At the r2SCAN+U level, vanadium dioxide (VO2) (space group #87) shows an ab-plane effective electron mass of 14 m_0 and an electron effective mass along [001] of 1.5 m_0.